DFT results

1. aluminum tantalum oxide AlTaO$_{4}$ (C2/m): PBE formation enthalpy -2.95 eV per atom